Simulation summary

With Boltzmann equation in PET-MAD, on a structure that the potential relaxed and DFT didn't, we obtain for K2LiWSb3O12 (P312) (temperature: 300) a proportion of lattice thermal conductivity due to interband phonon tunnelling at 300 K (Boltzmann transport, machine-learned interatomic potential) of 8 %, a Γ_4ph/Γ_total of heat-carrying modes (300 K, BTE, ML potential) of 8 % and a MLIP-BTE mean free path Λ_50 at 50% thermal conductivity accumulation at 300 K of 14.3 nm. With Boltzmann equation in PET-MAD, on a structure that the potential relaxed and DFT didn't, we obtain for CsNa(IO3)2 (R3) (temperature: 300) a proportion of lattice thermal conductivity due to interband phonon tunnelling at 300 K (Boltzmann transport, machine-learned interatomic potential) of 24 %, a Γ_4ph/Γ_total of heat-carrying modes (300 K, BTE, ML potential) of 17 % and a MLIP-BTE mean free path Λ_50 at 50% thermal conductivity accumulation at 300 K of 6.5 nm. Calculations on rubidium sulfide (Rb2S3) (Cmc21) (temperature: 300) with Boltzmann equation in PET-MAD, on a structure that the potential relaxed and DFT didn't yield a proportion of lattice thermal conductivity due to interband phonon tunnelling at 300 K (Boltzmann transport, machine-learned interatomic potential) of 15 %, a Γ_4ph/Γ_total of heat-carrying modes (300 K, BTE, ML potential) of 11 % and a MLIP-BTE mean free path Λ_50 at 50% thermal conductivity accumulation at 300 K of 12.6 nm. Calculations on Cs2SnAs2 (Ibam) (temperature: 300) with Boltzmann equation in PET-OMAD, on a structure that the potential relaxed and DFT didn't yield a proportion of lattice thermal conductivity due to interband phonon tunnelling at 300 K (Boltzmann transport, machine-learned interatomic potential) of 15 %, a Γ_4ph/Γ_total of heat-carrying modes (300 K, BTE, ML potential) of 16 % and a MLIP-BTE mean free path Λ_50 at 50% thermal conductivity accumulation at 300 K of 4.9 nm. With Boltzmann equation in PET-MAD, on a structure that the potential relaxed and DFT didn't, we obtain for RbY(TeO3)2 (P21/c) (temperature: 300) a proportion of lattice thermal conductivity due to interband phonon tunnelling at 300 K (Boltzmann transport, machine-learned interatomic potential) of 43 %, a Γ_4ph/Γ_total of heat-carrying modes (300 K, BTE, ML potential) of 18 % and a MLIP-BTE mean free path Λ_50 at 50% thermal conductivity accumulation at 300 K of 1.4 nm. With Boltzmann equation in PET-MAD, on a structure that the potential relaxed and DFT didn't, we obtain for RaTeS3 (Pnma) (temperature: 300) a proportion of lattice thermal conductivity due to interband phonon tunnelling at 300 K (Boltzmann transport, machine-learned interatomic potential) of 22 %, a Γ_4ph/Γ_total of heat-carrying modes (300 K, BTE, ML potential) of 12 % and a MLIP-BTE mean free path Λ_50 at 50% thermal conductivity accumulation at 300 K of 10.0 nm. With Boltzmann equation in PET-MAD, on a structure that the potential relaxed and DFT didn't, we obtain for potassium sodium thallium oxide (K2Na3TlO4) (Pmc21) (temperature: 300) a proportion of lattice thermal conductivity due to interband phonon tunnelling at 300 K (Boltzmann transport, machine-learned interatomic potential) of 40 %, a Γ_4ph/Γ_total of heat-carrying modes (300 K, BTE, ML potential) of 13 % and a MLIP-BTE mean free path Λ_50 at 50% thermal conductivity accumulation at 300 K of 11.3 nm. With Boltzmann equation in PET-MAD, on a structure that the potential relaxed and DFT didn't, we obtain for NaIO3 (Pnma) (temperature: 300) a proportion of lattice thermal conductivity due to interband phonon tunnelling at 300 K (Boltzmann transport, machine-learned interatomic potential) of 16 %, a Γ_4ph/Γ_total of heat-carrying modes (300 K, BTE, ML potential) of 12 % and a MLIP-BTE mean free path Λ_50 at 50% thermal conductivity accumulation at 300 K of 8.0 nm. Calculations on cesium tin telluride (Cs2SnTe5) (I4/mcm) (temperature: 300) with Boltzmann equation in PET-MAD, on a structure that the potential relaxed and DFT didn't yield a proportion of lattice thermal conductivity due to interband phonon tunnelling at 300 K (Boltzmann transport, machine-learned interatomic potential) of 25 %, a Γ_4ph/Γ_total of heat-carrying modes (300 K, BTE, ML potential) of 14 % and a MLIP-BTE mean free path Λ_50 at 50% thermal conductivity accumulation at 300 K of 5.3 nm. With Boltzmann equation in PET-OMat, on a structure that the potential relaxed and DFT didn't, we obtain for Sr2UO4S (R-3m) (temperature: 300) a proportion of lattice thermal conductivity due to interband phonon tunnelling at 300 K (Boltzmann transport, machine-learned interatomic potential) of 8 %, a Γ_4ph/Γ_total of heat-carrying modes (300 K, BTE, ML potential) of 7 % and a MLIP-BTE mean free path Λ_50 at 50% thermal conductivity accumulation at 300 K of 12.7 nm. With Boltzmann equation in PET-OMat, on a structure that the potential relaxed and DFT didn't, we obtain for barium samarium copper arsenide (BaSmCuAs2) (P63mc) (temperature: 300) a proportion of lattice thermal conductivity due to interband phonon tunnelling at 300 K (Boltzmann transport, machine-learned interatomic potential) of 6 %, a Γ_4ph/Γ_total of heat-carrying modes (300 K, BTE, ML potential) of 8 % and a MLIP-BTE mean free path Λ_50 at 50% thermal conductivity accumulation at 300 K of 13.5 nm. With Boltzmann equation in PET-MAD, on a structure that the potential relaxed and DFT didn't, we obtain for rubidium lithium chloride (Rb2LiCl3) (Pnma) (temperature: 300) a proportion of lattice thermal conductivity due to interband phonon tunnelling at 300 K (Boltzmann transport, machine-learned interatomic potential) of 25 %, a Γ_4ph/Γ_total of heat-carrying modes (300 K, BTE, ML potential) of 11 % and a MLIP-BTE mean free path Λ_50 at 50% thermal conductivity accumulation at 300 K of 8.0 nm. Calculations on lanthanum protactinium oxide (LaPaO4) (R-3m) (temperature: 300) with Boltzmann equation in PET-MAD, on a structure that the potential relaxed and DFT didn't yield a proportion of lattice thermal conductivity due to interband phonon tunnelling at 300 K (Boltzmann transport, machine-learned interatomic potential) of 9 %, a Γ_4ph/Γ_total of heat-carrying modes (300 K, BTE, ML potential) of 5 % and a MLIP-BTE mean free path Λ_50 at 50% thermal conductivity accumulation at 300 K of 12.4 nm. Calculations on delafossite CuRhO2 (R-3m) (temperature: 300) with Boltzmann equation in PET-MAD, on a structure that the potential relaxed and DFT didn't yield a proportion of lattice thermal conductivity due to interband phonon tunnelling at 300 K (Boltzmann transport, machine-learned interatomic potential) of 0.0 %, a Γ_4ph/Γ_total of heat-carrying modes (300 K, BTE, ML potential) of 23 % and a MLIP-BTE mean free path Λ_50 at 50% thermal conductivity accumulation at 300 K of 55.5 nm. With Boltzmann equation in PET-MAD, on a structure that the potential relaxed and DFT didn't, we obtain for Na3TlGeO4 (P63) (temperature: 300) a proportion of lattice thermal conductivity due to interband phonon tunnelling at 300 K (Boltzmann transport, machine-learned interatomic potential) of 17 %, a Γ_4ph/Γ_total of heat-carrying modes (300 K, BTE, ML potential) of 7 %, a MLIP-BTE mean free path Λ_50 at 50% thermal conductivity accumulation at 300 K of 40.1 nm, a κ_lat (a axis, 300 K, MLIP-BTE) of 1.64 W/mK, a lattice contribution to the thermal conductivity along b at 300 K (Boltzmann transport, ML interatomic potential) of 1.64 W/mK and a MLIP-based BTE lattice thermal conductivity along c at 300 K of 2.27 W/mK. Calculations on Li2GeWN4 (Pmn21) (temperature: 300) with Boltzmann equation in PET-MAD, on a structure that the potential relaxed and DFT didn't yield a proportion of lattice thermal conductivity due to interband phonon tunnelling at 300 K (Boltzmann transport, machine-learned interatomic potential) of 1 %, a Γ_4ph/Γ_total of heat-carrying modes (300 K, BTE, ML potential) of 3 % and a MLIP-BTE mean free path Λ_50 at 50% thermal conductivity accumulation at 300 K of 95.8 nm. With Boltzmann equation in PET-MAD, on a structure that the potential relaxed and DFT didn't, we obtain for Zn2SnGeN4 (I-4) (temperature: 300) a proportion of lattice thermal conductivity due to interband phonon tunnelling at 300 K (Boltzmann transport, machine-learned interatomic potential) of 0.0 %, a Γ_4ph/Γ_total of heat-carrying modes (300 K, BTE, ML potential) of 3 % and a MLIP-BTE mean free path Λ_50 at 50% thermal conductivity accumulation at 300 K of 242.9 nm. With Boltzmann equation in PET-MAD, on a structure that the potential relaxed and DFT didn't, we obtain for Cs2HfP2 (Ibam) (temperature: 300) a proportion of lattice thermal conductivity due to interband phonon tunnelling at 300 K (Boltzmann transport, machine-learned interatomic potential) of 9 %, a Γ_4ph/Γ_total of heat-carrying modes (300 K, BTE, ML potential) of 15 % and a MLIP-BTE mean free path Λ_50 at 50% thermal conductivity accumulation at 300 K of 7.1 nm. With Boltzmann equation in PET-MAD, on a structure that the potential relaxed and DFT didn't, we obtain for Na2CuP (Cmcm) (temperature: 300) a proportion of lattice thermal conductivity due to interband phonon tunnelling at 300 K (Boltzmann transport, machine-learned interatomic potential) of 7 %, a Γ_4ph/Γ_total of heat-carrying modes (300 K, BTE, ML potential) of 11 % and a MLIP-BTE mean free path Λ_50 at 50% thermal conductivity accumulation at 300 K of 10.1 nm. Calculations on Li2B2Se5 (Cmme) (temperature: 300) with Boltzmann equation in PET-MAD, on a structure that the potential relaxed and DFT didn't yield a proportion of lattice thermal conductivity due to interband phonon tunnelling at 300 K (Boltzmann transport, machine-learned interatomic potential) of 14 %, a Γ_4ph/Γ_total of heat-carrying modes (300 K, BTE, ML potential) of 12 % and a MLIP-BTE mean free path Λ_50 at 50% thermal conductivity accumulation at 300 K of 7.9 nm. Calculations on RbNaNb2S4 (P-3m1) (temperature: 300) with Boltzmann equation in PET-MAD, on a structure that the potential relaxed and DFT didn't yield a proportion of lattice thermal conductivity due to interband phonon tunnelling at 300 K (Boltzmann transport, machine-learned interatomic potential) of 1 %, a Γ_4ph/Γ_total of heat-carrying modes (300 K, BTE, ML potential) of 8 % and a MLIP-BTE mean free path Λ_50 at 50% thermal conductivity accumulation at 300 K of 28.4 nm. Calculations on barium lanthanum silver chloride (BaLaAgCl6) (P-6) (temperature: 300) with Boltzmann equation in PET-OMat, on a structure that the potential relaxed and DFT didn't yield a proportion of lattice thermal conductivity due to interband phonon tunnelling at 300 K (Boltzmann transport, machine-learned interatomic potential) of 26 %, a Γ_4ph/Γ_total of heat-carrying modes (300 K, BTE, ML potential) of 11 % and a MLIP-BTE mean free path Λ_50 at 50% thermal conductivity accumulation at 300 K of 7.1 nm. Calculations on lithium thallium cobalt fluoride (LiTl2CoF6) (P-3m1) (temperature: 300) with Boltzmann equation in PET-MAD, on a structure that the potential relaxed and DFT didn't yield a proportion of lattice thermal conductivity due to interband phonon tunnelling at 300 K (Boltzmann transport, machine-learned interatomic potential) of 27 %, a Γ_4ph/Γ_total of heat-carrying modes (300 K, BTE, ML potential) of 23 % and a MLIP-BTE mean free path Λ_50 at 50% thermal conductivity accumulation at 300 K of 2.0 nm. With Boltzmann equation in PET-MAD, on a structure that the potential relaxed and DFT didn't, we obtain for Sr3SiO (Pnma) (temperature: 300) a proportion of lattice thermal conductivity due to interband phonon tunnelling at 300 K (Boltzmann transport, machine-learned interatomic potential) of 12 %, a Γ_4ph/Γ_total of heat-carrying modes (300 K, BTE, ML potential) of 11 % and a MLIP-BTE mean free path Λ_50 at 50% thermal conductivity accumulation at 300 K of 9.4 nm.